First-principles data

Crystal & Case & Functional & Remark & Result \\
\hline
Hf$_{0.5}$Zr$_{0.5}$O$_2$:(Al,H) in the polar Pca2₁ phase, 6.25% cation-site Al and 3.12% anion-site H & stress-free, one quasi-random Hf15Zr15Al2O62H2 cell, single domain, axis 1 the long one and 3 along the polarization as counted from fluorite & LDA & not checked against measurements & elastic constant C11 381 GPa; elastic constant C22 392 GPa; elastic constant C33 386 GPa; elastic constant C23 137 GPa; elastic constant C13 127 GPa; elastic constant C12 155 GPa \\
polar orthorhombic HfO$_2$ (space group Pca2_1) with 6.25% of the cations replaced by Ba and 12.5% by Nb & stress-free, one quasi-random Hf26Nb4Ba2O64 cell, single domain, axis 1 the long one and 3 along the polarization as counted from fluorite & r²SCAN & not checked against measurements & elastic constant C11 281 GPa; elastic constant C22 341 GPa; elastic constant C33 334 GPa; elastic constant C23 110 GPa; elastic constant C13 78 GPa; elastic constant C12 104 GPa \\
polar orthorhombic HfO$_2$ (space group Pca2_1) with 6.25% of the cations replaced by Y and 3.12% by W & stress-free, one quasi-random Hf29Y2WO64 cell, single domain, axis 1 the long one and 3 along the polarization as counted from fluorite & HSE & not checked against measurements & elastic constant C11 346 GPa; elastic constant C22 403 GPa; elastic constant C33 399 GPa; elastic constant C23 128 GPa; elastic constant C13 99 GPa; elastic constant C12 130 GPa \\
polar orthorhombic (Pca21) Hf0.5Zr0.5O2 with Zn on 3.12% of the cation sites and W on 3.12% of the cation sites & stress-free, one quasi-random Hf15Zr15ZnWO64 cell, single domain, axis 1 the long one and 3 along the polarization as counted from fluorite & HSE & not checked against measurements & elastic constant C11 310 GPa; elastic constant C22 393 GPa; elastic constant C33 387 GPa; elastic constant C23 124 GPa; elastic constant C13 84 GPa; elastic constant C12 118 GPa \\
polar orthorhombic (Pca21) HfO2 with Ba on 6.25% of the cation sites and Ta on 12.5% of the cation sites & stress-free, one quasi-random Hf26Ta4Ba2O64 cell, single domain, axis 1 the long one and 3 along the polarization as counted from fluorite & GGA-PBEsol & not checked against measurements & elastic constant C11 322 GPa; elastic constant C22 341 GPa; elastic constant C33 331 GPa; elastic constant C23 115 GPa; elastic constant C13 98 GPa; elastic constant C12 128 GPa \\
Hf$_{0.5}$Zr$_{0.5}$O$_2$:(Y,F) in the polar Pca2₁ phase, 12.5% cation-site Y and 6.25% anion-site F & stress-free, one quasi-random Hf14Zr14Y4O60F4 cell, single domain, axis 1 the long one and 3 along the polarization as counted from fluorite & HSE & not checked against measurements & elastic constant C11 330 GPa; elastic constant C22 384 GPa; elastic constant C33 381 GPa; elastic constant C23 128 GPa; elastic constant C13 96 GPa; elastic constant C12 129 GPa \\
polar orthorhombic Hf$_{0.5}$Zr$_{0.5}$O$_2$ (space group Pca2_1) with 6.25% of the cations replaced by Y and 6.25% by P & stress-free, one quasi-random Hf14Zr14Y2P2O64 cell, single domain, axis 1 the long one and 3 along the polarization as counted from fluorite & HSE & not checked against measurements & elastic constant C11 249 GPa; elastic constant C22 301 GPa; elastic constant C33 326 GPa; elastic constant C23 118 GPa; elastic constant C13 87 GPa; elastic constant C12 85 GPa \\
sodium- and boron-codoped wurtzite ZnO, with 16.7% and 16.7% of cation sites occupied, respectively & stress-free, one quasi-random Zn32Na8B8O48 cell, single domain & r²SCAN & not checked against measurements & elastic constant C11 142 GPa; elastic constant C12 77 GPa; elastic constant C13 65 GPa; elastic constant C33 136 GPa; elastic constant C44 31 GPa \\